SevenNet-l3i5 (machine-learned potential) gives SrLi2O2 in P-3m1, no. 164 (remark: without LO-TO splitting) a top zone-centre optical mode of 526 cm⁻¹. DFT-HSE06 predicts that tetrataenite (FeNi) (uniaxially strained by -1.5% along [100]) (remark: without LO-TO splitting) has a top zone-centre optical mode of 261 cm⁻¹. DFT-PBEsol gives MgS2 in Pa-3, no. 205 (remark: without LO-TO splitting) a top zone-centre optical mode of 491 cm⁻¹. rVV10 predicts that TeSe2 in C2/m, no. 12 (uniaxially strained by -1% along [001]) (remark: without LO-TO splitting) has a top zone-centre optical mode of 179 cm⁻¹. DFT-PBEsol predicts that ordered Ta0.5Nb0.5WMo4 in P-1, no. 2 (under biaxial strain of +2.4% in the (100) plane, other dimensions fixed) (remark: without LO-TO splitting) has a top zone-centre optical mode of 257 cm⁻¹. DFT-PBEsol predicts that NiAs-type SnAu (+1% uniaxial deformation along [0001], cell otherwise fixed) (remark: without LO-TO splitting) has a top zone-centre optical mode of 154 cm⁻¹. DFT-PBEsol gives Ba3BeN2O in P4/mmm (remark: without LO-TO splitting) a top zone-centre optical mode of 1179 cm⁻¹. DFT-r2SCAN predicts that ScCo3B in Pm-3m (remark: without LO-TO splitting) has a top zone-centre optical mode of 685 cm⁻¹.